1. In on Ni's site in amorphous Ni50Ta50, mean over sites: r2SCAN (remark: this method missed its lab check; a learned potential made the glass; some hops end in hardly any well; only 1 site gave a value; sites were chosen for an easy hop of the host's atom) Ea(vacancy hop) − Ea(Ni self-hop), from barrier difference minus vacancy binding 0.58 eV